DFT results

r2SCAN on HSE06 geometries gives a Ge vacancy adjacent to a substitutional Sb dopant in α-Ge (at the measured lattice, charge 0, spin 1/2, about Cs symmetry, nucleus: Ge with 4 Ge at 2.45 to 2.49 Å, 5.98 Å from the atom with the most spin, mean of 2 alike) (remark: the isotropic part lacks core polarization) an isotropic ⁷³Ge hyperfine coupling a of -14.0 MHz and an axial ⁷³Ge hyperfine coupling b (A∥ = a + 2b) of -1.01 MHz.

HSE06 predicts that Co in an interstitial position in zinc blende Si<sub>0.5</sub>Ge<sub>0.5</sub> (an ordered alloy, charge 0, spin 3/2, about Td symmetry, nucleus: Ge with 4 Si at 2.40 to 2.41 Å, 4.86 Å from the atom with the most spin, mean of 4 alike) (remark: the isotropic part lacks core polarization) has an isotropic ⁷³Ge hyperfine coupling a of -9.88 MHz and an axial ⁷³Ge hyperfine coupling b (A∥ = a + 2b) of -0.17 MHz.

PBEsol on HSE06 geometries gives substitutional Cd on the Ge site in argutite (GeO<sub>2</sub>) (charge 0, spin 1, about D2h symmetry, nucleus: Ge with 6 O at 1.84 to 1.91 Å, 3.48 Å from the atom with the most spin, mean of 4 alike) (remark: not a gapped ground state in this method; the isotropic part lacks core polarization) an isotropic ⁷³Ge hyperfine coupling a of 0.86 MHz and an axial ⁷³Ge hyperfine coupling b (A∥ = a + 2b) of -0.14 MHz.

HSE06 gives Ga on Al's site next to Ge on Al's site in alpha-Al2O3 (R-3c) (charge 0, spin 1/2, about C3 symmetry, nucleus: Ge with 6 O at 1.97 to 2.12 Å, part of the defect and with the most spin) (remark: this charge is never the stable one; the isotropic part lacks core polarization) an isotropic ⁷³Ge hyperfine coupling a of -1644 MHz and an axial ⁷³Ge hyperfine coupling b (A∥ = a + 2b) of -0.49 MHz.